Compound; Symmetry; System; Method; Result
Al3Ga2P4As; Imm2; at p = 4 GPa; PET-OMAD-S (machine-learned potential); minimum optical phonon frequency ω_min at the Γ point (imaginary modes negative) 68.89 cm-1
HgCd2S2Te; P3m1; -; PET-OMAD-S (machine-learned potential); E_form -0.38 eV per atom